Simulation summary

Al7GaN4P4 (space group Pm), +1.5% shear strain between [010] and [001]
functional: DFT-PBEsol
E_strained − E_unstrained: 0.578 meV/atom
shearing stress: 0.827 GPa

Sr2TiSnO6 (space group Fm-3m), at 1.5 GPa
functional: DFT-PBE
a: 8.029 angstrom
mass density: 5.619 g/cm^3
mean nearest-neighbor separation: 2.144 angstrom
shortest O–X distance (X in the first shell): 1.959 angstrom
distance from oxygen to the furthest atom in its first coordination sphere: 2.056 angstrom
relative volume change: -0.941 %